Simulation summary

Calculations on LiNiGa2 [Fm-3m, No. 225] with vdW-DF2 yield a lowest ω_opt(Γ) (< 0 if imaginary) of 142.8 cm⁻¹. With MACE-MPA-0 (machine-learned potential), we obtain for tantalum arsenide [I41md, No. 109] a lowest ω_opt(Γ) (< 0 if imaginary) of 112.5 cm⁻¹.